Computed values

Mn substituting for Al at the coincidence interface of Al-terminated θ-CuAl2(001) with TiN(001), one solute atom per 0.72 nm², matched at 1:4 surface cells, rotated by 0°, TiN strained by 0.3% and 0.3%
functional: r2SCAN
remark: not checked against measurements; an idealized interface, with no sites tried inside the TiN
E_seg at the most stable segregation site, relative to a substitutional site in bulk CuAl2 (negative if bound): -0.11 eV

Ti on the Al site at the CSL interface between Al-terminated θ-CuAl2(001) and O-terminated α-quartz SiO2(0001), one solute atom per 1.08 nm², matched at 3:5 surface cells, rotated by 15°, SiO2 strained by 3.5% and -0.4%
functional: r2SCAN
remark: not checked against measurements; an idealized interface, with no sites tried inside the SiO2; the partner has distorted
E_seg at the most stable segregation site, relative to a substitutional site in bulk CuAl2 (negative if bound): -0.16 eV